First-principles data

With r²SCAN, we obtain for an O vacancy with 2 N in place of 2 O beside it near the interface of amorphous Al2O3 on amorphous SiO2 (1.2 Å into the amorphous Al2O3 from interface 1) (remark: one site in one model; one charge is only metastable; includes a wider rearrangement of the stack; an unsure charge correction; the same calculation in HSE06 missed its lab check) a (-2/-3) charge transition level above the VBM of amorphous Al₂O₃ of 6.26 eV.